crystal, space group, theory, remark, ratio of bulk modulus to shear modulus, speed of longitudinal sound waves [km s⁻¹], transverse sound velocity [km s⁻¹], average sound velocity [km s⁻¹], T_Debye [K], amorphous limit of the lattice thermal conductivity [W m⁻¹ K⁻¹]
rhombohedral La₆UO₁₂ (lanthanum uranium oxide), R3̄, r2SCAN, -, 2.39, 5.47, 2.83, 3.17, 370, 0.95
inverse Heusler Fe₂CoGa, -, r2SCAN, "metallic, and in good metals electrons carry most of the heat", 2.97, 5.42, 2.62, 2.94, 385, 1.1